First-principles data

B2InN4Sc (space group P3m1), on the lattice of InAlB2N4
functional: HSE03
calculated band gap: 2.52 eV

double perovskite Ba2O6SbY, +4.5% shear strain between [110] and [001]
functional: vdW-DF3-opt1
calculated band gap: 3.92 eV

Ba2LaO6Ta (space group C2/m), +1% uniaxial strain along [100], other dimensions held
functional: mBJ
calculated band gap: 4.85 eV

C2N2Se (space group Cmce)
functional: DSH
calculated band gap: 7.11 eV

Sr2N (space group R-3m), on the lattice of Ba2N
functional: LDA
density of states within about 0.2 eV of the Fermi level: 0.328 states/eV per atom
mean Fermi velocity: 4.819 10⁵ m/s

MoReSe4 (space group P-6m2)
functional: PBEsol+SOC
remark: doubtful: the run may have ended in a false, metastable or unconverged electronic or spin state
magnetic moment: 0.06 μB per atom

AlAu4Ca4Cd (space group Pmmm)
functional: PBEsol
density of states within about 0.2 eV of the Fermi level: 0.526 states/eV per atom

Ti2MnIn (space group P4/mmm)
functional: r²SCAN
lattice constant a: 3.082 Å
lattice constant c: 6.715 Å
density: 6.910 g/cm³
mean distance to the nearest neighbour: 2.670 Å
shortest distance from Ti to its first shell of neighbours: 2.580 Å
longest distance from Ti to its first shell of neighbours: 3.082 Å

lanthanum lutetium oxide (LaLuO3) (space group P3m1), -1.6% biaxial strain in the (11-20) plane
functional: PET-OMat-S (machine-learned potential)
volume: 14.5 Å³ per atom

Sc3Hf2TiIr6 (space group Cmmm)
functional: PBEsol
volume: 16.3 Å³ per atom

CrMo3V8 (space group C2/m)
functional: PBEsol
density of states within about 0.4 eV of the Fermi level: 1.147 states/eV per atom

AsMnRu2 (space group P4/mmm), spins 120° spiral
functional: PBEsol
mean distance to the nearest neighbour: 2.585 Å

HLa2LiO3 (space group Immm)
functional: HSE06+BSE
remark: doubtful
binding energy of the lowest direct exciton: 0.410 eV
refractive index at 589 nm with excitons: 2.255

BaHfO8V2 (space group P-3m1)
functional: PBEsol
remark: without LO-TO splitting
highest zone-center phonon: 982 cm⁻¹

CoPt7 (space group Fm-3m)
functional: HISS
remark: doubtful
bulk modulus: 263 GPa

PdPt3Se8 (space group R-3), +2.4% biaxial strain in the (0001) plane, other dimensions held
functional: HSE06
remark: doubtful: the cells may differ in a second way, such as a distortion that only some of them made, so their differences needn't come from the stated change
density of states within about 0.4 eV of the Fermi level: 0.437 states/eV per atom
energy relative to the unstrained cell: 10.34 meV/atom
mean in-plane stress, positive in tension: 3.226 GPa

CdI6Mg2 (space group C2/m), at 8 GPa
functional: r²SCAN+D3(BJ)
electron effective mass: 0.46 electron masses

Co3CuPt4 (space group P4/mmm)
functional: vdW-DF-cx
remark: doubtful: it includes the strain energy of another functional's geometry
formation energy: -0.09 eV per atom

C4MoSi2Zr (space group P3m1), P3m1 order with 10% unlike pairs
functional: r²SCAN
volume: 12.4 Å³ per atom

In2Ga3P4As (space group Cm), at 6 GPa
functional: vdW-DF-cx
hole mass (harmonic mean over directions): 0.198 m_e

ZrPt2Cu (space group I4/mmm)
functional: PBEsol
volume: 15.4 Å³ per atom

5H-BaCrO3
functional: PBEsol
remark: not the ground state
magnetic moment: 0.40 μB per atom

Ag2Se3Sn (space group Cmc2_1), -3% biaxial strain in the (001) plane
functional: PBEsol
volume: 26.2 Å³ per atom

Pb5Se6Sr (space group C2/m)
functional: MGGAC
hole mass (harmonic mean over directions): 0.296 m_e

AsAu4Bi2PSr4 (space group P3m1)
functional: PET-MAD-S 1.6 (machine-learned potential)
lowest optical phonon at the zone centre (negative if imaginary): 27.83 cm⁻¹

Hg5Mg2S7 (space group R-3m)
functional: SevenNet-l3i5 (machine-learned potential)
volume: 20.7 Å³ per atom

B2 MnRh
functional: WC
magnetic moment: 2.04 μB per atom

CdPb3Se4 (space group I4/mmm), at 2 GPa
functional: r²SCAN
change in volume: -3.396 %

B2 GaRu, -1.5% biaxial strain in the (001) plane
functional: r²SCAN
density of states within about 0.2 eV of the Fermi level: 0.816 states/eV per atom
mean Fermi velocity: 5.167 10⁵ m/s
energy relative to the unstrained cell: 6.554 meV/atom
mean in-plane stress, positive in tension: -5.052 GPa

Ge (space group P43212)
functional: PBEsol
electron effective mass: 0.07 electron masses
expt.: Ge (Fd-3m): electron mass = 0.08 m_e (smallest effective mass)

Ta2Co7 (space group C2/m), on the lattice of Hf2Co7
functional: HSE06
remark: doubtful: it relaxed to a cell whose proportions differ from the given one's by over 8%
density of states within about 0.2 eV of the Fermi level: 0.402 states/eV per atom
spin polarisation near the Fermi level: 2.16 %
largest spin moment on one atom: 2.101 μB

Al3GeSc2Si (space group P-1), P-1 order with 100% unlike pairs
functional: PBEsol
calculated band gap: 0.00 eV